First-principles data

Formula; Case; Functional; Remark; Ru-C distance in the transition state (breaking bond) [Å]; Magnitude of the transition state's imaginary frequency (rigid slab) [cm-1]; Net Bader charge on the adsorbate in the transition state [e]; Zero-point correction to the forward barrier [eV]
reaction Ru(tmm)(CO)3* → Ru(tmm)(CO)2* + CO* on Ru(0001) precovered with 7.5 CO per nm²; 1.59 nm² cell, tmm: trimethylenemethane; rev-vdW-DF2; an earlier saddle may be higher; 3.02; 123; -0.58; -0.04